First-principles data

With PET-OMAD-S (machine-learned potential), we obtain for monoclinic Cu2HgIn2Se4S (Cm) a shear modulus (Hill average) of 19.19 GPa, a Young's modulus (Hill average) of 51.94 GPa, a highest zone-centre vibration of the computed cell of 289.3 cm⁻¹, an energy of mixing from Cu2HgIn2S5 and Cu2HgIn2Se5 in the Cm structure of -1.094 meV/atom, a Poisson's ratio (Hill average) of 0.353 and a longitudinal speed of sound in a polycrystal of 3.689 km/s. With MACE-MPA-0 (machine-learned potential), we obtain for Hf4Cr (I4/m) a shear modulus (Hill average) of 24.60 GPa, a Young's modulus (Hill average) of 68.37 GPa, an elastic constant C11 of 150.0 GPa, an elastic constant C12 of 74.45 GPa, an elastic constant C13 of 83.13 GPa and an elastic constant C33 of 146.2 GPa. Calculations on LaAgCuAl3 (P-6m2) with PET-MAD-S 1.6 (machine-learned potential) yield a shear modulus (Hill average) of 43.37 GPa, a Young's modulus (Hill average) of 111.2 GPa, an elastic constant C11 of 131.7 GPa, an elastic constant C12 of 57.23 GPa, an elastic constant C13 of 57.99 GPa and an elastic constant C33 of 156.7 GPa. Calculations on monoclinic CsRbBi2S4 (C2) with PET-OMat-S (machine-learned potential) yield a shear modulus (Hill average) of 7.23 GPa, a Young's modulus (Hill average) of 18.28 GPa, a Poisson's ratio (Hill average) of 0.264, a longitudinal speed of sound in a polycrystal of 2.313 km/s, a transverse speed of sound in a polycrystal of 1.310 km/s and an elastic Debye temperature of 129.4 K. Calculations on orthorhombic Mo2WAl9 (Fmmm) with PET-OMAD-S (machine-learned potential) yield a shear modulus (Hill average) of 72.81 GPa, a Young's modulus (Hill average) of 184.5 GPa, a Poisson's ratio (Hill average) of 0.267, a longitudinal speed of sound in a polycrystal of 6.307 km/s, a transverse speed of sound in a polycrystal of 3.556 km/s and an elastic Debye temperature of 479.0 K. Calculations on rhombohedral Rb2PbSe2O8 (R-3m) with MACE-MPA-0 (machine-learned potential) yield a shear modulus (Hill average) of 13.61 GPa, a Young's modulus (Hill average) of 35.25 GPa, an elastic constant C11 of 53.32 GPa, an elastic constant C12 of 27.96 GPa, an elastic constant C13 of 14.66 GPa and an elastic constant C33 of 42.27 GPa. Calculations on orthorhombic SrZrSi2O7 (Cmcm) with rigid-ion Morse (force field) yield a shear modulus (Hill average) of 42.86 GPa, a Young's modulus (Hill average) of 115.2 GPa, a Poisson's ratio (Hill average) of 0.344, a longitudinal speed of sound in a polycrystal of 6.749 km/s, a transverse speed of sound in a polycrystal of 3.288 km/s and an elastic Debye temperature of 465.2 K. Calculations on tetragonal In3Ga2Sb5 (I-4m2) with PBEsol yield a shear modulus (Hill average) of 23.24 GPa, a Young's modulus (Hill average) of 59.58 GPa, an elastic constant C11 of 79.78 GPa, an elastic constant C12 of 21.72 GPa, an elastic constant C13 of 34.98 GPa and an elastic constant C33 of 67.36 GPa. Calculations on monoclinic In3AlSb2As2 (C2) with SevenNet-0 (machine-learned potential) yield a shear modulus (Hill average) of 15.44 GPa, a Young's modulus (Hill average) of 41.58 GPa, a Poisson's ratio (Hill average) of 0.346, a Vickers hardness (empirical estimate) of 2.332 GPa, a longitudinal speed of sound in a polycrystal of 3.592 km/s and a transverse speed of sound in a polycrystal of 1.741 km/s. With PET-OMAD-S (machine-learned potential), we obtain for rock-salt LiCl (Fm-3m) a shear modulus (Hill average) of 23.37 GPa, a Young's modulus (Hill average) of 57.05 GPa, an elastic constant C11 of 62.24 GPa, an elastic constant C12 of 19.95 GPa, an elastic constant C44 of 24.98 GPa and a Poisson's ratio (Hill average) of 0.221. When it is measured, the shear modulus is 20.04 GPa (rock salt, 300 K, Hill average of measured single-crystal constants, ultrasonic pulse), the Young's modulus is 47.97 GPa (NaCl structure, polycrystal, 298 K, Voigt-Reuss-Hill average of single-crystal constants, from single-crystal elastic constants), the C11 is 49.27 GPa (B1, single crystal, 298 K, adiabatic), the C12 is 22.8 GPa (rock-salt, single crystal, 298 K), the C44 is 24.95 GPa (B1, single crystal, 298 K, adiabatic) and the Poisson's ratio is 0.248 (rock salt, 295 K, Hill average of single-crystal constants, ultrasonic pulse). With PET-OMAD-S (machine-learned potential), we obtain for orthorhombic Be2PN3 (Cmc21) a shear modulus (Hill average) of 174.3 GPa, a Young's modulus (Hill average) of 413.6 GPa, a Poisson's ratio (Hill average) of 0.186, a longitudinal speed of sound in a polycrystal of 11.84 km/s, a transverse speed of sound in a polycrystal of 7.352 km/s and an elastic Debye temperature of 1216 K. Calculations on hexagonal NbMo2AlC2 (P63/mmc) with SevenNet-0 (machine-learned potential) yield a shear modulus (Hill average) of 60.76 GPa, a Young's modulus (Hill average) of 164.5 GPa, an elastic constant C11 of 274.3 GPa, an elastic constant C12 of 139.4 GPa, an elastic constant C13 of 153.2 GPa and an elastic constant C33 of 246.6 GPa. With PET-OMAD-S (machine-learned potential), we obtain for tetragonal scandium orthotantalate (ScTaO4) (I-4m2) a shear modulus (Hill average) of 53.53 GPa, a Young's modulus (Hill average) of 145.5 GPa, an elastic constant C11 of 384.2 GPa, an elastic constant C12 of 95.67 GPa, an elastic constant C13 of 120.9 GPa and an elastic constant C33 of 186.3 GPa. Calculations on rhombohedral Y2In2GaN5 (R-3m) with MACE-MPA-0 (machine-learned potential) yield a shear modulus (Hill average) of 59.28 GPa, a Young's modulus (Hill average) of 157.3 GPa, an elastic constant C11 of 254.1 GPa, an elastic constant C12 of 121.2 GPa, an elastic constant C13 of 81.11 GPa and an elastic constant C33 of 290.6 GPa. Calculations on triclinic MoWF10 (P-1) with rVV10 yield a shear modulus (Hill average) of 13.69 GPa, a Young's modulus (Hill average) of 33.14 GPa, a highest zone-centre vibration of the computed cell of 688.7 cm⁻¹, a largest spin moment on one atom of 0.812 μB, an energy of mixing from MoF5 and WF5 in the C2/c structure of -26.55 meV/atom and a Poisson's ratio (Hill average) of 0.210. Calculations on orthorhombic Ca2PdAu (Amm2) with PET-OMAD-S (machine-learned potential) yield a shear modulus (Hill average) of 24.56 GPa, a Young's modulus (Hill average) of 63.64 GPa, a Poisson's ratio (Hill average) of 0.296, a longitudinal speed of sound in a polycrystal of 3.531 km/s, a transverse speed of sound in a polycrystal of 1.901 km/s and an elastic Debye temperature of 220.8 K. Calculations on AgZnGaS3 (Cm) with PBEsol yield a shear modulus (Hill average) of 26.27 GPa, a Young's modulus (Hill average) of 70.45 GPa, a Poisson's ratio (Hill average) of 0.341, a longitudinal speed of sound in a polycrystal of 4.861 km/s and a transverse speed of sound in a polycrystal of 2.388 km/s. With HSE06, we obtain for cubic NiSn2 (Fm-3m) a shear modulus (Hill average) of 36.49 GPa, a Young's modulus (Hill average) of 97.01 GPa, an elastic constant C11 of 158.6 GPa, an elastic constant C12 of 62.66 GPa, an elastic constant C44 of 30.37 GPa and a Poisson's ratio (Hill average) of 0.329. With PBEsol, we obtain for tetragonal KNa2SbO4 (I-42m) a shear modulus (Hill average) of 16.60 GPa, a Young's modulus (Hill average) of 43.36 GPa, an elastic constant C11 of 92.30 GPa, an elastic constant C12 of 23.71 GPa and an elastic constant C13 of 29.05 GPa. With PET-OMat-S (machine-learned potential), we obtain for trigonal In8P7As (P3m1) a shear modulus (Hill average) of 30.35 GPa, a Young's modulus (Hill average) of 77.09 GPa, an elastic constant C11 of 98.85 GPa, an elastic constant C12 of 39.98 GPa, an elastic constant C13 of 27.37 GPa and an elastic constant C33 of 116.2 GPa. With PBEsol, we obtain for orthorhombic CsRbLi2Cl4 (Amm2) a shear modulus (Hill average) of 9.38 GPa, a Young's modulus (Hill average) of 24.22 GPa, a highest zone-centre vibration of the computed cell of 369.2 cm⁻¹, a Poisson's ratio (Hill average) of 0.291, a longitudinal speed of sound in a polycrystal of 3.346 km/s and a transverse speed of sound in a polycrystal of 1.817 km/s. With MACE-MPA-0 (machine-learned potential), we obtain for monoclinic SrSb3 (C2/m) a shear modulus (Hill average) of 11.48 GPa, a Young's modulus (Hill average) of 30.78 GPa, a Poisson's ratio (Hill average) of 0.341, a longitudinal speed of sound in a polycrystal of 2.963 km/s, a transverse speed of sound in a polycrystal of 1.457 km/s and an elastic Debye temperature of 149.2 K. With PET-OMat-S (machine-learned potential), we obtain for orthorhombic Y2Co2Cu (Immm) a shear modulus (Hill average) of 27.51 GPa, a Young's modulus (Hill average) of 75.05 GPa, a Poisson's ratio (Hill average) of 0.364, a longitudinal speed of sound in a polycrystal of 4.373 km/s, a transverse speed of sound in a polycrystal of 2.023 km/s and an elastic Debye temperature of 260.1 K. With PET-MAD-S 1.6 (machine-learned potential), we obtain for monoclinic FrRb2I2Br (Cm) a shear modulus (Hill average) of 4.92 GPa, a Young's modulus (Hill average) of 12.57 GPa, a highest zone-centre vibration of the computed cell of 88.05 cm⁻¹, an energy of mixing from FrRb2Br3 and FrRb2I3 in the P-3m1 structure of 4.156 meV/atom, a Poisson's ratio (Hill average) of 0.279 and a longitudinal speed of sound in a polycrystal of 2.023 km/s. With GFN1-xTB (tight binding), we obtain for SnSi5 (Imm2) a shear modulus (Hill average) of 39.91 GPa, a Young's modulus (Hill average) of 103.4 GPa, a Poisson's ratio (Hill average) of 0.296, a Vickers hardness (empirical estimate) of 6.027 GPa, a longitudinal speed of sound in a polycrystal of 6.680 km/s and a transverse speed of sound in a polycrystal of 3.598 km/s. Calculations on tetragonal Nb3Cu2 (I4/mmm) with SevenNet-l3i5 (machine-learned potential) yield a shear modulus (Hill average) of 40.52 GPa, a Young's modulus (Hill average) of 112.8 GPa, an elastic constant C11 of 205.4 GPa, an elastic constant C12 of 160.6 GPa, an elastic constant C13 of 142.9 GPa and an elastic constant C33 of 257.2 GPa. Calculations on Ti3WAl2 (P4/mmm) with PET-MAD-S 1.6 (machine-learned potential) yield a shear modulus (Hill average) of 57.55 GPa, a Young's modulus (Hill average) of 149.5 GPa, an elastic constant C11 of 168.2 GPa, an elastic constant C12 of 118.6 GPa, an elastic constant C13 of 90.78 GPa and an elastic constant C33 of 178.5 GPa. With SevenNet-0 (machine-learned potential), we obtain for monoclinic VH4O2BrCl (Cm) (remark: not the ground state; doubtful: it relaxed to a cell whose proportions differ from the given one's by over 8%) a shear modulus (Hill average) of 6.21 GPa, a Young's modulus (Hill average) of 16.48 GPa, a highest zone-centre vibration of the computed cell of 3475 cm⁻¹, an energy of mixing from VH4O2Cl2 and VH4O2Br2 in the C2/m structure of 3.999 meV/atom, a Poisson's ratio (Hill average) of 0.328 and a longitudinal speed of sound in a polycrystal of 3.056 km/s. With PET-OMAD-S+D3(BJ) (machine-learned potential), we obtain for trigonal TiSi2C3 (P3m1) a shear modulus (Hill average) of 82.01 GPa, a Young's modulus (Hill average) of 216.1 GPa, an elastic constant C11 of 379.3 GPa, an elastic constant C12 of 112.1 GPa, an elastic constant C13 of 97.39 GPa and an elastic constant C33 of 405.1 GPa. With MACE-MPA-0 (machine-learned potential), we obtain for tetragonal Mg2TiGa (P4/mmm) a shear modulus (Hill average) of 45.13 GPa, a Young's modulus (Hill average) of 110.4 GPa, an elastic constant C11 of 100.4 GPa, an elastic constant C12 of 57.18 GPa, an elastic constant C13 of 43.66 GPa and an elastic constant C33 of 108.9 GPa. Calculations on monoclinic Ba2Ag2S2Se (C2/m) with N12 yield a shear modulus (Hill average) of 16.53 GPa, a Young's modulus (Hill average) of 40.76 GPa, a Poisson's ratio (Hill average) of 0.233, a longitudinal speed of sound in a polycrystal of 2.976 km/s and a transverse speed of sound in a polycrystal of 1.756 km/s. With HSE06, we obtain for trigonal InGaAsBi (P3m1) a shear modulus (Hill average) of 26.81 GPa, a Young's modulus (Hill average) of 68.11 GPa, an elastic constant C11 of 88.76 GPa, an elastic constant C12 of 34.88 GPa, an elastic constant C13 of 22.71 GPa and an elastic constant C33 of 106.5 GPa.